Simulation summary

r²SCAN run on calcium copper oxide Ca2CuO3 [Immm, #71], +0.5% strain applied along the [001] axis finished: lowest optical phonon at the zone centre (negative if imaginary) = 164.7 cm⁻¹
SCAN+rVV10 run on magnesium bismuth nitride Mg2BiN [R-3m, #166] finished: volume = 17.2 Å³/atom